Calculated properties

- interstitial H₂ in a-InGaZnO₄, mean over sites beside voids: r2SCAN (remark: a learned potential made the glass; not checked against measurements) smallest single-jump activation barrier for converting H₂ into one metal-coordinated H and one OH (q = 0) 0.51 eV, lowest barrier for an elementary H₂ migration step at charge 0 0.96 eV